VAsO5 (vanadyl arsenate) (P2_1/c, no. 14); r²SCAN; maximum site-projected spin moment: 0.000 μB
CaCdMg2Se4 (Cm, no. 8), ε_biax = +3% in the (001) plane, all other strains zero; HSE06@PBE; computed minimum direct energy gap: 2.551 eV